| crystal | system | functional | remark | bond length Zn-Ti (to the surface) [Å] | height above the adsorbate-free surface's top heavy atom [Å] |
|---|---|---|---|---|---|
| clean (100)-oriented TiN surface | Zn atom (bonded to Ti of the surface) of the adsorbed product of the step ZnEt* → Zn* + Et* (earlier: ZnEt2 dissociates at its bond to Et), 0.86 nm⁻² coverage | r2SCAN+rVV10 | the product may have lower forms | 2.83 | 2.7 |